{"formula": "ordered Ge0.5SiSn0.5C", "sg": "P3m1, no. 156", "case": "neutral antisite Si on the Sn sublattice (site 2 of 2), 36-site supercell, all Δμ = 0 relative to the elemental phases", "xc": "DFT (r2SCAN)", "formation energy [eV]": -1.5}
{"formula": "zinc-blende ZnS", "sg": "F-43m", "lab value": "a = 5.42 Å (β)", "xc": "DFT (r2SCAN)", "lattice constant a [Å]": 5.389}